First-principles data

compound  symmetry  method  result
YZnGa₂Al  I4̄m2  r²SCAN  resistivity times mean free path along worst axis 19.0 ×10⁻¹⁶ Ω m²
Ba₂Zn₁₅Ga₂  R3̄m  r²SCAN  resistivity times mean free path along worst axis 34.1 ×10⁻¹⁶ Ω m²
LaCu₄Al₂  I4/mmm  r²SCAN  resistivity times mean free path along worst axis 15.2 ×10⁻¹⁶ Ω m²
Zn₃Ga₂Al₃  Cmcm  r²SCAN  resistivity times mean free path along worst axis 12.3 ×10⁻¹⁶ Ω m²
ReCl₆ (rhenium(VI) chloride)  R3̄  r2SCAN+rVV10  resistivity times mean free path along worst axis 64.7 ×10⁻¹⁶ Ω m²; spin polarisation of current 100 %
La₆As₅Se  C2/m  r2SCAN+rVV10  resistivity times mean free path along worst axis 43.4 ×10⁻¹⁶ Ω m²
Ru₃GaAl₂  Cmmm  r²SCAN  resistivity times mean free path along worst axis 6.98 ×10⁻¹⁶ Ω m²
Fe₂Al₅  P6₃/mmc  r²SCAN  resistivity times mean free path along worst axis 377 ×10⁻¹⁶ Ω m²
SrPdAgSi₂  I4̄m2  r²SCAN  resistivity times mean free path along worst axis 15.2 ×10⁻¹⁶ Ω m²
Ti₂TaCo  P4/mmm  r²SCAN  resistivity times mean free path along worst axis 21.5 ×10⁻¹⁶ Ω m²; spin polarisation of current -17 %
TiFeRuGa  I4̄m2  r²SCAN  resistivity times mean free path along worst axis 173 ×10⁻¹⁶ Ω m²
Ba2ZnGe  P21/m  r²SCAN  resistivity times mean free path along worst axis 212 ×10⁻¹⁶ Ω m²
Hf5RhSb2  I4/mcm  r²SCAN  resistivity times mean free path along worst axis 23.2 ×10⁻¹⁶ Ω m²; spin polarisation of current -11 %
Ba₂MgGa  Cmcm  r²SCAN  resistivity times mean free path along worst axis 74.5 ×10⁻¹⁶ Ω m²; spin polarisation of current 31 %
ZrVAg  P4/nmm  r²SCAN  resistivity times mean free path along worst axis 33.4 ×10⁻¹⁶ Ω m²
EuBiSb  Cmcm  r2SCAN+rVV10  resistivity times mean free path along worst axis 106 ×10⁻¹⁶ Ω m²
Mg2Ir5CuB2  P4/mbm  r²SCAN  resistivity times mean free path along worst axis 36.3 ×10⁻¹⁶ Ω m²
La₅Ge₂Si  I4/mcm  r²SCAN  resistivity times mean free path along worst axis 59.6 ×10⁻¹⁶ Ω m²; spin polarisation of current 16 %
Sc₂Ag₁₂Al₇  P3̄  r²SCAN  resistivity times mean free path along worst axis 22.9 ×10⁻¹⁶ Ω m²
MgIr₃Al₂  Cmmm  r²SCAN  resistivity times mean free path along worst axis 17.0 ×10⁻¹⁶ Ω m²
CaRh2GaSn  P4/nmm  r²SCAN  resistivity times mean free path along worst axis 23.4 ×10⁻¹⁶ Ω m²
Cr₈Co  I4/mmm  r²SCAN  resistivity times mean free path along worst axis 21.1 ×10⁻¹⁶ Ω m²
Mn₂Pd₅Ge  Pbam  r²SCAN  resistivity times mean free path along worst axis 36.3 ×10⁻¹⁶ Ω m²
LaNiO₂  P4/mmm  r2SCAN+U  resistivity times mean free path along worst axis 532 ×10⁻¹⁶ Ω m²
SrPt4ZnSb  R-3  r²SCAN  resistivity times mean free path along worst axis 51.8 ×10⁻¹⁶ Ω m²
VRu₂Rh  P4/mmm  r²SCAN  resistivity times mean free path along worst axis 5.73 ×10⁻¹⁶ Ω m²
YMnNiSi₂  I4̄m2  r²SCAN  resistivity times mean free path along worst axis 21.3 ×10⁻¹⁶ Ω m²; spin polarisation of current 79 %
Zr3Zn2  C2/m  r²SCAN  resistivity times mean free path along worst axis 35.9 ×10⁻¹⁶ Ω m²
Pd2PtAu6  C2/m  r²SCAN  resistivity times mean free path along worst axis 14.6 ×10⁻¹⁶ Ω m²
CaYPd2  P4/mmm  r²SCAN  resistivity times mean free path along worst axis 13.1 ×10⁻¹⁶ Ω m²
Sr₂Pt₃ZnAs₄  P4̄m2  r²SCAN  resistivity times mean free path along worst axis 63.6 ×10⁻¹⁶ Ω m²
Cu₆AgGa  P6̄m2  r²SCAN  resistivity times mean free path along worst axis 11.8 ×10⁻¹⁶ Ω m²